DFT results

KHg4Bi3 (P4/mmm), -4.5% isotropic strain within the (001) plane
functional: DFT (r2SCAN)
cell volume per atom: 32 A^3/atom

MgMnSe2 (P4/mmm), at 10 GPa
functional: WC
remark: not the ground state
calculated band gap E_g: 0.0 eV

Sc2PdSb3 (P-4m2)
functional: DFT (r2SCAN)
cell volume per atom: 23 A^3/atom

ordered CdSe0.5Te0.5 (P3m1), strained +3% in shear between [0001] and [11-20]
functional: DFT (LDA)
remark: doubtful: the gap is so narrow that the bands may be crossed or inverted
calculated band gap E_g: 0.1 eV

Cu3Ag6In2 (C2/m)
functional: r2SCAN+rVV10
formation energy: 0.0 eV/atom

Nb3Si2 (P4/mbm)
functional: hybrid DFT (HSE06)
C33: 335.2 GPa
C44: 143.8 GPa
VRH Poisson's ratio: 0.253
aggregate compressional wave velocity V_P: 7.313 km s⁻¹
isotropic aggregate V_S: 4.207 km s⁻¹
Debye characteristic temperature from elastic data: 555.6 K

TiV4Mo (F-43m)
functional: hybrid DFT (HSE06)
cell volume per atom: 14 A^3/atom

CsMg4SbBi2 (P4/mmm)
functional: DFT (LDA)
C13: 15.59 GPa
C33: 40.27 GPa
C44: 15.59 GPa
VRH Poisson's ratio: 0.237
aggregate compressional wave velocity V_P: 3.193 km s⁻¹
isotropic aggregate V_S: 1.874 km s⁻¹